{"formula": "SiH2(CH3)2* dissociation into SiH2CH3* and CH3* on Pt(111)", "xc": "harmonic transition-state theory on optB88-vdW//rev-vdW-DF2", "remark": "the same calculation in rev-vdW-DF2 missed its lab check on barriers; the path may rise further; it probably has a faster way to split; only an estimate, as no saddle converged; a reactant or product has no intact minimum; further bonds break past the saddle", "base-10 logarithm of the per-site reverse rate constant in s⁻¹ at 300 °C and unit coverages": 1.4}
{"formula": "chlorinated m-HfO2(-111) with 2.3 on-top Cl and 6.9 bridge-site Cl per nm²", "case": "recoil ejection of Cl from the surface, momentum imparted along the outward normal to Cl lying 0.47 Å below the uppermost atom and held to the surface by 3 Cl-Hf bonds, 1.31 nm² surface cell at 0 K", "xc": "r2SCAN molecular dynamics", "remark": "not checked against measurements", "estimated outward kinetic energy of the ejected Cl atom after a recoil of 6.363 eV [eV]": 0.49, "estimated outward kinetic energy of the ejected Cl atom after a recoil of 7.36 eV [eV]": 1.45}
{"formula": "thermal ALD recipe for NiSi2 that doses cyclopentadienyl allyl nickel and then Si2H6 onto the Si-terminated NiSi2(111) substrate", "case": "doses: 10 Pa for 2 s then 100 Pa for 10 s, with 5 s purges", "xc": "a mean-field microkinetic model on optB88-vdW//rev-vdW-DF2 (worse than guessing on published processes)", "remark": "this model missed its lab check; growth from the precursor alone may be false; the model has no sink for the precursor's carbon, so any that stays limits growth; self-limited growth, with solid SiC favoured", "net Ni growth per cycle at 400 °C [atoms/nm²]": 7.0, "net Si growth per cycle at 400 °C [atoms/nm²]": 14}
{"formula": "aqueous-phase reaction [Pt(C2H7NO)(H2O)2]²⁺ + C2H7NO → [Pt(C2H7NO)2]²⁺ + 2 H2O", "case": "ligand, in any protonation state: ethanolamine", "xc": "DLPNO-CCSD(T)/CBS//B3LYP-D4 plus ωB97M-V/SMD solvation with no outer waters", "remark": "the same calculation in ωB97M-V/SMD missed its lab check; the method's mean absolute error on like measurements is 9.5 log units", "log K for binding at 25 °C": 19.0}
{"formula": "amorphous InGaZnO4 (cooled at 3 K/ps)", "case": "Ga atom (bonded to 4 O; 2.93 Å from the defect) at interstitial H (charge -1; as H on metal; nearest metals In at 1.8 Å, Zn at 2.5 Å, Ga at 2.9 Å, In at 3.1 Å and Ga at 3.1 Å)", "xc": "LAK on r2SCAN geometries", "remark": "such values missed their lab check; a learned potential made the glass; usually not the lowest form at this charge; includes a lasting rearrangement of the glass", "⁷¹Ga quadrupolar coupling constant C_Q [MHz]": 11.6}
{"formula": "rearranged form of bare β-Ga2O3(010), then modified (O replaced by 2 Cl: 0.7 per nm²)", "case": "recoil ejection of Cl from the surface, chlorine at the very top of the slab, attached through 2 Cl–Ga bonds, recoiling perpendicularly outward, 0 K, 1.37 nm² cell", "xc": "PBEsol on r2SCAN geometries", "remark": "not checked against measurements", "single-point removal energy of neutral Cl with no geometry optimization [eV]": 4.70}
{"formula": "vanadium carbide VC", "sg": "Fm-3m", "case": "bound O–vacancy pair, with the vacancy on the C site,", "xc": "PBEsol on rescaled r2SCAN geometries", "remark": "not checked against measurements; run without spin, though r2SCAN would give the crystal moments", "log₁₀ cv for 50% O trapping at 100 °C (cv in vacancies per host atom)": -37.9, "log₁₀ cv for 50% O trapping at 400 °C (cv in vacancies per host atom)": -20.7, "log₁₀ cv for 50% O trapping at 800 °C (cv in vacancies per host atom)": -12.8}
{"formula": "W on Hf's site beside a vacancy of S in free-standing monolayer 1T-HfS2", "xc": "dielectric-dependent range-separated hybrid r2SCAN", "remark": "an unsure charge correction; such values missed their lab check", "transition level ε(1-/2-) measured from the VBM [eV]": 3.14, "transition level ε(1-/2-) measured down from the CBM [eV]": -0.08, "(-1/-2) transition level referenced to vacuum [eV]": -4.36}
{"formula": "hydroxylated hexagonal La2O3(0001) (10.0 OH/nm²)", "case": "F atom (in ClF, which has no bond to the surface; bonded to Cl) of reacted ClF3 (split into ClF2 (on La) and F (on La)), coverage 0.83 × 10¹⁴ cm⁻²", "xc": "PBEsol ΔSCF on r2SCAN+rVV10 geometries", "remark": "not checked against measurements; one of several forms of this termination; the surface is metastable, as it has a lower form; other products may be lower; a little less sure, as it converged slowly", "EB(F 1s) minus mean EB of the 3 F bonded to Cl in gaseous ClF3 [eV]": -4.42}
{"formula": "ZrSiO4", "sg": "I41/amd", "case": "P on Si's site next to a vacancy of Zr, charge -1", "xc": "r²SCAN", "Bader effective charge of an individual Si atom at a distance of 4.5 Å from the defect center [e]": 3.18, "mean QTAIM charge q(O) of 2 atoms 4.6 Å from the centre of the defect [e]": -1.48}
{"formula": "water-solvated [Sn(C2H3O2)(OH)(H2O)2] complex", "case": "seesaw, singlet, ligand bound by 1 carboxyl O; ligand, in any protonation state: acetate", "xc": "ωB97M-V/SMD//B3LYP-D4 with 12 explicit outer waters", "sum of IAO charges on the outer-shell water molecules [e]": -0.06}
{"formula": "surface-hydroxylated m-ZrO2(-111) (4.5 OH_br/nm²)", "case": "surface Zr atom (bonded to 6 O, and to O of the adsorbate; 1.6 Å below the adsorbate-free surface's top heavy atom) beside intact adsorbed N2O, coverage 0.75 × 10¹⁴ cm⁻²", "xc": "PBEsol ΔSCF on r2SCAN+rVV10 geometries", "remark": "its lab check passed, but had no case like this; its calibration, in a metal, may not carry over; less sure for a transition metal in a compound", "Zr 3d5/2 binding energy (referenced to the vacuum level of the adsorbate-free surface, calibrated to one measured line) [eV]": 185.63}